According to DFT-PBEsol, O5SiSr3 (P-43m, cubic) (remark: doubtful: two programs disagree under PBEsol) has a heat of formation of -2.99 eV per atom.
At the DFT-HSE06 level, Fe3CoB2 (iron cobalt boride) (Fmm2, orthorhombic) shows a heat of formation of -0.16 eV per atom.
According to r2SCAN+D3(BJ)-ATM, AgCd2InSe4 (Cm) has a heat of formation of -0.61 eV per atom.
At the r2SCAN+rVV10 level, Ge2Te3 (P-31m) shows a heat of formation of -0.03 eV per atom.
According to DFT-HSE06, BaGe4Pd2Si2Sr (Amm2, orthorhombic) (remark: doubtful: it includes the strain energy of another functional's geometry) has a heat of formation of -0.57 eV per atom.
According to LAK, CoNi2P6Si3 (C2, monoclinic) (remark: doubtful: it includes the strain energy of another functional's geometry) has a heat of formation of -0.20 eV per atom.
At the revTPSS level, Rb2NaAlF6 (rubidium sodium aluminum fluoride) (P-3m1, trigonal) (remark: doubtful: it includes the strain energy of another functional's geometry) shows a heat of formation of -3.12 eV per atom.
At the DFT-PBEsol level, BaMgPt2Zn (I-4m2) shows a heat of formation of -0.66 eV per atom.
According to DFT-HSE06, Sn2HgZn3Te6 (P3m1) has a heat of formation of -0.34 eV per atom.
At the PET-OMat-S (machine-learned potential) level, In3GaNAs3 (P3m1) shows a heat of formation of -0.05 eV per atom.
According to PET-OMat-S (machine-learned potential), AgBaCuS4V (C2, monoclinic) has a heat of formation of -0.88 eV per atom.
According to DFT-HSE06, TiVB4 (titanium vanadium boride) (Immm, orthorhombic) has a heat of formation of -0.98 eV per atom.
According to DFT-r2SCAN, the Ir-Cu-Ag-Al compound Ir2CuAgAl4 (C222, orthorhombic) has a heat of formation of -0.64 eV per atom.
At the PET-MAD-S 1.6 (machine-learned potential) level, C2F4Lu3Y (Cm, monoclinic) shows a heat of formation of -2.68 eV per atom.
According to DFT (LDA), TiNbGe (titanium niobium germanide) (I4/mmm, tetragonal) (remark: doubtful: it includes the strain energy of another functional's geometry) has a heat of formation of -0.57 eV per atom.
At the DFT-r2SCAN level, the Ca-Pd-Ga-Sn compound CaPdGa2Sn (I4mm, tetragonal) shows a heat of formation of -0.59 eV per atom.
At the PET-OMat-S (machine-learned potential) level, the V-Au compound VAu7 (Fm-3m, cubic) shows a heat of formation of 0.06 eV per atom.
According to vdW-DF-C09, Au2SiS3 (Cc) has a heat of formation of -0.30 eV per atom.
At the DFT-r2SCAN level, the Sr-Cu-Pd-Ga compound SrCuPdGa2 (I-4m2, tetragonal) shows a heat of formation of -0.52 eV per atom.
At the DFT-PBEsol level, PSe4Zn2 (I-42m, tetragonal) shows a heat of formation of -0.27 eV per atom.
At the DFT-PBEsol level, the Ta-Ni-Cu compound TaNiCu2 (P4/mmm, tetragonal) shows a heat of formation of 0.07 eV per atom.
According to DFT-HSE06, BaAuIn5 (P4/mmm) has a heat of formation of -0.30 eV per atom.
At the DFT-r2SCAN level, MnS (I-4m2) shows a heat of formation of -1.15 eV per atom. Measurements on MnS (amorphous) find a formation enthalpy of -51.1 kcal/mol (298 K, precipitated, pink).
At the PET-OMat-S (machine-learned potential) level, IrCuAl2 (Cmme) shows a heat of formation of -0.66 eV per atom.